Computed values

Mn2Rb3Cl7 (No. 139)
functional: r2SCAN+U+rVV10
CBM effective mass: 2.30 m0

NaAsBr4 (No. 15)
functional: r2SCAN+rVV10
CBM effective mass: 1.40 m0

Ag5LaCl8 (No. 82)
functional: r2SCAN
CBM effective mass: 0.36 m0

CsHg2MnBr8 (P-1)
functional: r2SCAN+U+rVV10
CBM effective mass: 2.20 m0

C28H22N8O6 (No. 2)
functional: r2SCAN+rVV10
CBM effective mass: 14.00 m0

FrPH (No. 1)
functional: r2SCAN+rVV10
CBM effective mass: 0.48 m0

K2AcPuS4 (P2/m)
functional: r2SCAN+rVV10
CBM effective mass: 7.70 m0

AsP2BrO8 (No. 12)
functional: r2SCAN
CBM effective mass: 0.59 m0

HgBr2·H2O (No. 36)
functional: r2SCAN+rVV10
CBM effective mass: 0.36 m0

ZnSrSbBr (No. 166)
functional: r2SCAN+rVV10
CBM effective mass: 0.10 m0

BiZnRb2H (No. 11)
functional: r2SCAN+rVV10
CBM effective mass: 0.21 m0

CaRbSbBr6 (No. 149)
functional: r2SCAN+rVV10
CBM effective mass: 1.10 m0